clean W(110) surface, reaction MoCl5 → MoCl4* + Cl* at a full inhibitor layer of benzaldehyde (bound by benzaldehyde → C7H5O* + ½ H2; 2.0 per nm²), A = 1.48 nm² per cell
functional: r2SCAN+rVV10
remark: not checked against measurements; other bonds change too; the inhibitors move aside, over an unknown barrier
reaction energy from the separated reactants to the adsorbed products: -1.12 eV

wurtzite AlN alloyed with Mg and Zr at 8.33% and 8.33% of the cation sites, respectively, (0001) film, equibiaxial strain 0%, one SQS realization, cell contents Al$_{40}$Mg$_{4}$Zr$_{4}$N$_{48}$
functional: r2SCAN+rVV10
effective coordination number (ECN) of Al: 4.0
average bond length of Al: 1.896 Å
effective coordination number (ECN) of Mg: 4.0
average bond length of Mg: 2.055 Å
effective coordination number (ECN) of Zr: 4.0
average bond length of Zr: 2.056 Å

reaction of the H$_{2}$PO$_{4}$⁻ anion with WO$_{2}$(OH)–OWO$_{2}$OH (model compound for WO$_{3}$) that cleaves the W–O linkage in water, microsolvated by 3 extra waters, 1 mol/L etchant, metal binds the entering ligand first
functional: ωB97M-V/C-PCM//B3LYP-D4
remark: this method missed its lab check; the metal has fewer neighbors than in many solids, so may react far more easily than its film; the metal may hold too few waters; ωB97M-V's barriers on metals are below measured ones; forms with a further bridge, which can be much lower, were left out
Δ‡G at 25 °C (greatest increase from the reactants or any preceding local minimum): 57.7 kJ mol⁻¹
log10 of the Eyring rate constant per bond (s⁻¹) at 25 °C and 1 M etchant: 2.7

TiN (100), bare, reaction WF6 → WF5* + F*, A = 1.16 nm² per cell
functional: r2SCAN+rVV10
W–F separation at the saddle point for the bond that breaks: 2.82 Å
lower bound on the magnitude of the imaginary vibrational frequency at the transition state: 136 cm⁻¹
ZPE correction to E$_{TS}$ (reference: separated reactants): 0.00 eV